Within scalar-relativistic CCSD(T), a pair of neutral Rb and Sb atoms in vacuum (energies in the center-of-mass system, collision at zero impact parameter, lowest state found) (remark: not checked against measurements) is found to have an apsis of the collision at 1000 eV of 0.692 angstrom and an apsis of the collision at 3000 eV of 0.4853 angstrom.
Within scalar-relativistic CCSD(T), a pair of neutral N and Xe atoms in vacuum (energies in the center-of-mass system, collision at zero impact parameter, lowest state found) (remark: not checked against measurements) is found to have an apsis of the collision at 1 eV of 2.375 angstrom, an apsis of the collision at 3 eV of 1.804 angstrom, an apsis of the collision at 10 eV of 1.439 angstrom, an apsis of the collision at 30 eV of 1.197 angstrom, an apsis of the collision at 100 eV of 0.936 angstrom and an apsis of the collision at 300 eV of 0.683 angstrom.
Within scalar-relativistic MP2, a pair of neutral Ne and Ru atoms in vacuum (energies in the center-of-mass system, collision at zero impact parameter, lowest state found) (remark: not checked against measurements) is found to have an apsis of the collision at 1 eV of 2.072 angstrom, an apsis of the collision at 3 eV of 1.765 angstrom, an apsis of the collision at 10 eV of 1.448 angstrom, an apsis of the collision at 30 eV of 1.190 angstrom, an apsis of the collision at 100 eV of 0.915 angstrom and an apsis of the collision at 300 eV of 0.682 angstrom.
Within scalar-relativistic ωB97M-V, an isolated pair of neutral N and O atoms (lowest electronic state found, head-on collision, by centre-of-mass energy) (remark: not checked against measurements) is found to have an apsis of the collision at 1 eV of 0.877 angstrom, an apsis of the collision at 3 eV of 0.854 angstrom, an apsis of the collision at 10 eV of 0.795 angstrom, an apsis of the collision at 30 eV of 0.696 angstrom, an apsis of the collision at 100 eV of 0.551 angstrom and an apsis of the collision at 300 eV of 0.4018 angstrom.
a pair of neutral Al and Cu atoms in vacuum (energies in the center-of-mass system, collision at zero impact parameter, lowest state found) was studied in scalar-relativistic CCSD(T) (remark: not checked against measurements), where its apsis of the collision at 1000 eV equals 0.4518 angstrom and its apsis of the collision at 3000 eV equals 0.2995 angstrom.
an isolated pair of neutral Xe and Hg atoms (lowest electronic state found, head-on collision, by centre-of-mass energy) was studied in scalar-relativistic ωB97M-V (remark: not checked against measurements), where its apsis of the collision at 1 eV equals 2.722 angstrom, its apsis of the collision at 3 eV equals 2.350 angstrom, its apsis of the collision at 10 eV equals 1.956 angstrom, its apsis of the collision at 30 eV equals 1.631 angstrom, its apsis of the collision at 100 eV equals 1.310 angstrom and its apsis of the collision at 300 eV equals 1.049 angstrom.
a pair of neutral P and Sb atoms in vacuum (energies in the center-of-mass system, collision at zero impact parameter, lowest state found) was studied in scalar-relativistic LDA (remark: not checked against measurements; the basis may hold a barely bound electron too tightly), where its apsis of the collision at 3000 eV equals 0.3804 angstrom.
a pair of neutral Lu and Os atoms in vacuum (energies in the center-of-mass system, collision at zero impact parameter, lowest state found) was studied in scalar-relativistic MP2 (remark: not checked against measurements; lacks spin-orbit coupling, which matters here), where its apsis of the collision at 30 eV equals 1.393 angstrom and its apsis of the collision at 100 eV equals 1.180 angstrom.
a pair of neutral O and Zn atoms in vacuum (energies in the center-of-mass system, collision at zero impact parameter, lowest state found) was studied in scalar-relativistic Hartree-Fock (remark: not checked against measurements), where its apsis of the collision at 1 eV equals 1.547 angstrom, its apsis of the collision at 3 eV equals 1.428 angstrom, its apsis of the collision at 10 eV equals 1.228 angstrom, its apsis of the collision at 30 eV equals 1.020 angstrom, its apsis of the collision at 100 eV equals 0.774 angstrom and its apsis of the collision at 300 eV equals 0.569 angstrom.
an isolated pair of neutral Si and Cr atoms (lowest electronic state found, head-on collision, by centre-of-mass energy) was studied in scalar-relativistic CCSD(T) (remark: not checked against measurements; less sure, as one determinant describes the pair poorly), where its apsis of the collision at 300 eV equals 0.675 angstrom.
a pair of neutral Xe and Tl atoms in vacuum (energies in the center-of-mass system, collision at zero impact parameter, lowest state found) was studied in scalar-relativistic MP2 (remark: not checked against measurements; lacks spin-orbit coupling, which matters here), where its apsis of the collision at 1 eV equals 2.677 angstrom, its apsis of the collision at 3 eV equals 2.363 angstrom, its apsis of the collision at 10 eV equals 1.993 angstrom, its apsis of the collision at 30 eV equals 1.661 angstrom and its apsis of the collision at 100 eV equals 1.327 angstrom.
Within scalar-relativistic MP2, a pair of neutral C and S atoms in vacuum (energies in the center-of-mass system, collision at zero impact parameter, lowest state found) (remark: not checked against measurements) is found to have an apsis of the collision at 1 eV of 1.149 angstrom, an apsis of the collision at 3 eV of 1.121 angstrom, an apsis of the collision at 10 eV of 1.046 angstrom, an apsis of the collision at 30 eV of 0.920 angstrom, an apsis of the collision at 100 eV of 0.712 angstrom and an apsis of the collision at 300 eV of 0.4828 angstrom.
Within scalar-relativistic Hartree-Fock, a pair of neutral Br and Te atoms in vacuum (energies in the center-of-mass system, collision at zero impact parameter, lowest state found) (remark: not checked against measurements) is found to have an apsis of the collision at 1 eV of 2.071 angstrom, an apsis of the collision at 3 eV of 1.956 angstrom, an apsis of the collision at 10 eV of 1.753 angstrom, an apsis of the collision at 30 eV of 1.510 angstrom, an apsis of the collision at 100 eV of 1.203 angstrom and an apsis of the collision at 300 eV of 0.933 angstrom.
a pair of neutral S and Sb atoms in vacuum (energies in the center-of-mass system, collision at zero impact parameter, lowest state found) was studied in scalar-relativistic ωB97M-V (remark: not checked against measurements), where its apsis of the collision at 1 eV equals 1.763 angstrom, its apsis of the collision at 3 eV equals 1.701 angstrom, its apsis of the collision at 10 eV equals 1.565 angstrom, its apsis of the collision at 30 eV equals 1.363 angstrom, its apsis of the collision at 100 eV equals 1.074 angstrom and its apsis of the collision at 300 eV equals 0.816 angstrom.
a pair of neutral B and La atoms in vacuum (energies in the center-of-mass system, collision at zero impact parameter, lowest state found) was studied in scalar-relativistic Hartree-Fock (remark: not checked against measurements), where its apsis of the collision at 1 eV equals 1.814 angstrom, its apsis of the collision at 3 eV equals 1.665 angstrom, its apsis of the collision at 10 eV equals 1.404 angstrom, its apsis of the collision at 30 eV equals 1.158 angstrom, its apsis of the collision at 100 eV equals 0.882 angstrom and its apsis of the collision at 300 eV equals 0.633 angstrom.
a pair of neutral Co and Re atoms in vacuum (energies in the center-of-mass system, collision at zero impact parameter, lowest state found) was studied in scalar-relativistic Hartree-Fock (remark: not checked against measurements; lacks spin-orbit coupling, which matters here), where its apsis of the collision at 10 eV equals 1.707 angstrom, its apsis of the collision at 30 eV equals 1.346 angstrom and its apsis of the collision at 100 eV equals 1.067 angstrom.
a pair of neutral In and Hf atoms in vacuum (energies in the center-of-mass system, collision at zero impact parameter, lowest state found) was studied in scalar-relativistic CCSD(T) (remark: not checked against measurements; lacks spin-orbit coupling, which matters here; less sure, as one determinant describes the pair poorly), where its apsis of the collision at 1 eV equals 2.190 angstrom, its apsis of the collision at 3 eV equals 2.051 angstrom and its apsis of the collision at 10 eV equals 1.807 angstrom.
Within scalar-relativistic MP2, a pair of neutral B and Cr atoms in vacuum (energies in the center-of-mass system, collision at zero impact parameter, lowest state found) (remark: not checked against measurements) is found to have an apsis of the collision at 1 eV of 1.359 angstrom, an apsis of the collision at 3 eV of 1.313 angstrom, an apsis of the collision at 10 eV of 1.092 angstrom, an apsis of the collision at 30 eV of 0.897 angstrom, an apsis of the collision at 100 eV of 0.688 angstrom and an apsis of the collision at 300 eV of 0.4974 angstrom.
an isolated pair of neutral N and Cr atoms (lowest electronic state found, head-on collision, by centre-of-mass energy) was studied in scalar-relativistic ωB97M-V (remark: not checked against measurements), where its apsis of the collision at 1000 eV equals 0.3501 angstrom and its apsis of the collision at 3000 eV equals 0.2166 angstrom.
a pair of neutral H and Au atoms in vacuum (energies in the center-of-mass system, collision at zero impact parameter, lowest state found) was studied in scalar-relativistic MP2 (remark: not checked against measurements), where its apsis of the collision at 1 eV equals 1.081 angstrom, its apsis of the collision at 3 eV equals 1.024 angstrom, its apsis of the collision at 10 eV equals 0.901 angstrom, its apsis of the collision at 30 eV equals 0.740 angstrom, its apsis of the collision at 100 eV equals 0.544 angstrom and its apsis of the collision at 300 eV equals 0.3759 angstrom.
a pair of neutral Si and Ge atoms in vacuum (energies in the center-of-mass system, collision at zero impact parameter, lowest state found) was studied in scalar-relativistic r2SCAN (remark: not checked against measurements), where its apsis of the collision at 1 eV equals 1.672 angstrom, its apsis of the collision at 3 eV equals 1.587 angstrom, its apsis of the collision at 10 eV equals 1.415 angstrom, its apsis of the collision at 30 eV equals 1.187 angstrom, its apsis of the collision at 100 eV equals 0.909 angstrom and its apsis of the collision at 300 eV equals 0.693 angstrom.
Within scalar-relativistic CCSD(T), a pair of neutral N and As atoms in vacuum (energies in the center-of-mass system, collision at zero impact parameter, lowest state found) (remark: not checked against measurements) is found to have an apsis of the collision at 1 eV of 1.281 angstrom, an apsis of the collision at 3 eV of 1.243 angstrom, an apsis of the collision at 10 eV of 1.152 angstrom, an apsis of the collision at 30 eV of 1.011 angstrom, an apsis of the collision at 100 eV of 0.800 angstrom and an apsis of the collision at 300 eV of 0.580 angstrom.
Within scalar-relativistic Hartree-Fock, a pair of neutral Cr and Mo atoms in vacuum (energies in the center-of-mass system, collision at zero impact parameter, lowest state found) (remark: not checked against measurements) is found to have an apsis of the collision at 3 eV of 1.944 angstrom, an apsis of the collision at 10 eV of 1.551 angstrom, an apsis of the collision at 30 eV of 1.262 angstrom, an apsis of the collision at 100 eV of 1.004 angstrom, an apsis of the collision at 300 eV of 0.798 angstrom and an apsis of the collision at 1000 eV of 0.590 angstrom.
a pair of neutral Sr and Sb atoms in vacuum (energies in the center-of-mass system, collision at zero impact parameter, lowest state found) was studied in scalar-relativistic Hartree-Fock (remark: not checked against measurements), where its apsis of the collision at 1000 eV equals 0.698 angstrom and its apsis of the collision at 3000 eV equals 0.4896 angstrom.